Within r2SCAN+U, triclinic MoO12W4 [#1] is found to have a density of states effective mass for electrons of 1.1 m0, an effective density of states in the conduction band at 300 K of 3e+19 cm⁻³, an E(next same-spin CB) − E(lowest CB) of 0.22 eV, a valence-band hole effective mass of 2.8 m0, a density of states effective mass of holes of 5.5 m0 and a valence band effective density of states N_v at 300 K of 3.2e+20 cm⁻³.

triclinic Ag8GeTe6 [#1] was studied in r2SCAN+rVV10, where its density of states effective mass for electrons equals 0.43 m0, its effective density of states in the conduction band at 300 K equals 7e+18 cm⁻³, its splitting between the lowest and second-lowest conduction bands equals 0.42 eV, its valence-band hole effective mass equals 0.36 m0, its density of states effective mass of holes equals 0.64 m0 and its valence band effective density of states N_v at 300 K equals 1.3e+19 cm⁻³.

monoclinic Br6GdTl3 [#5] was studied in r2SCAN+rVV10, where its density of states effective mass for electrons equals 22 m0, its effective density of states in the conduction band at 300 K equals 2.6e+21 cm⁻³, its E(next same-spin CB) − E(lowest CB) equals 0.04 eV, its absolute energy difference between the majority- and minority-spin conduction band edges equals 0.51 eV, its valence-band hole effective mass equals 1.3 m0 and its density of states effective mass of holes equals 1.1 m0.

Within r2SCAN+U+rVV10, K2FeSnCl6 [P-1] is found to have a density of states effective mass for electrons of 4.0 m0, an effective density of states in the conduction band at 300 K of 2e+20 cm⁻³, an E(next same-spin CB) − E(lowest CB) of 0.06 eV, a valence-band hole effective mass of 1.9 m0, a density of states effective mass of holes of 2.3 m0 and a valence band effective density of states N_v at 300 K of 8.5e+19 cm⁻³.

Within r²SCAN, monoclinic O9P3Ru [#15] is found to have a density of states effective mass for electrons of 19 m0, an effective density of states in the conduction band at 300 K of 2e+21 cm⁻³, an E(next same-spin CB) − E(lowest CB) of 0.00 eV, a valence-band hole effective mass of 15 m0, a density of states effective mass of holes of 8.4 m0 and a valence band effective density of states N_v at 300 K of 6.2e+20 cm⁻³.

Within r²SCAN, Ba2Si [Pnma] is found to have a density of states effective mass for electrons of 0.32 m0, an effective density of states in the conduction band at 300 K of 4.6e+18 cm⁻³, a splitting between the lowest and second-lowest conduction bands of 0.58 eV, a valence-band hole effective mass of 0.46 m0, a density of states effective mass of holes of 0.66 m0 and a valence band effective density of states N_v at 300 K of 1.3e+19 cm⁻³.

Ba3Mn2HfO9 [P63/mmc] was studied in r2SCAN+U, where its density of states effective mass for electrons equals 30 m0, its effective density of states in the conduction band at 300 K equals 4.2e+21 cm⁻³, its E(next same-spin CB) − E(lowest CB) equals 0.00 eV, its valence-band hole effective mass equals 2.2 m0, its density of states effective mass of holes equals 2.0 m0 and its valence band effective density of states N_v at 300 K equals 7.2e+19 cm⁻³.

cubic Br6CaMgRb2 [#225] was studied in r2SCAN+rVV10, where its density of states effective mass for electrons equals 0.32 m0, its effective density of states in the conduction band at 300 K equals 4.6e+18 cm⁻³, its splitting between the lowest and second-lowest conduction bands equals 0.63 eV, its valence-band hole effective mass equals 1.6 m0, its density of states effective mass of holes equals 6.4 m0 and its valence band effective density of states N_v at 300 K equals 4.1e+20 cm⁻³.